rhombohedral TaLaBa2O6 (space group R-3), +1.5% uniaxial strain along [1-100] by GW (G₀W₀@PBE) (remark: doubtful: the cells may differ in a second way, such as a distortion that only some of them made, so their differences needn't come from the stated change) -> calculated band gap E_g 4.9 eV